Computed values

r²SCAN run on tetragonal TiCaLi2O4 (space group I-42m, tetragonal) finished: mh* (ab plane) = 5.3 mₑ, effective mass of holes in the c direction = 2.5 mₑ